Simulation summary

Within r2SCAN, tetragonal Ni9Sb2As (space group No. 123) is found to have a heat of formation of -0.09 eV per atom.
hexagonal La6Ni4RuAl3Sn (space group No. 187) was studied in r2SCAN, where its heat of formation equals -0.53 eV per atom.
Within r2SCAN, ScAgGe (space group P-62m) is found to have a heat of formation of -0.60 eV per atom.
cubic PdGaGe (space group No. 216) was studied in r2SCAN, where its heat of formation equals -0.32 eV per atom.